Computed values

Calculations on an O atom (neighbours Ga at 1.92 Å (which has 4 O), Zn at 1.99 Å (4 O), Zn at 2.00 Å (4 O), Zn at 2.01 Å (4 O)) in amorphous ternary oxide containing gallium and zinc in a mole ratio of 1 to 2 (defect-free, quenched sample 7, 1 eV broadening, energy scale calibrated to ZnO's measured peak) with r2SCAN with a full core hole (remark: not checked against measurements; a learned potential made the glass) yield an oxygen K-edge photoabsorption cross section at peak 1 of 3 of 1.09 Mb, an O K-edge XAS intensity at the top of peak 2 of 3 (as a cross section) of 0.88 Mb and an oxygen K-edge X-ray absorption cross section at peak 3 of 3 of 0.72 Mb.